Simulation summary

| Formula | Space group | Functional | Remark | E_mix (ref. InGaPAs and InGaPSb, both P1) [meV/atom] |
|---|---|---|---|---|
| In3Ga3P3Sb2As | Cm, No. 8 | optB88-vdW | doubtful: it includes the strain energy of another functional's geometry | -5.777 |